Computed values

Task: estimate the HSE06 result for H_i defect in amorphous Sn-Zn oxide, cation ratio Sn:Zn = 1:1 (remark: a learned potential made the glass; not checked against measurements; the RPA puts such levels lower in energy; some of its traps are shallow in r2SCAN, and may ionise in a larger cell).
Answer: SD over samples of the (+1/-1) charge-transition level between the most stable sites of each charge 0.23 eV